| Compound | Case | Functional | Remark | Initial-state In 1s binding-energy shift (relative to its element's mean in the defect-free film) [eV] | Initial-state In 1s binding-energy shift (relative to the same atom without the defect) [eV] |
|---|---|---|---|---|---|
| amorphous-phase InGaZnO4 | In atom (bonded to 5 O; 3.28 Å from the defect) at interstitial H (charge -1; as a hydroxyl; nearest metals Zn at 2.4 Å, In at 2.6 Å, In at 2.6 Å, Zn at 2.8 Å and In at 3.2 Å) | r2SCAN | not checked against measurements; a learned potential made the glass; it may ionize in a larger cell; metals trap two of the electrons, and in HSE06 such forms are almost never as stable as charge +1; includes a lasting rearrangement of the glass; without the cell's charged background, about 0.2 eV higher per unit of positive charge; with the core hole its sign may differ | 0.30 | -0.21 |